Calculated properties

Calculations on IrW<sub>3</sub>O<sub>8</sub> (space group Immm) with SCAN (remark: doubtful: it includes the strain energy of another functional's geometry) yield an energy of mixing from IrO2 and WO2 in the P42/mnm structure of 12.87 meV/atom.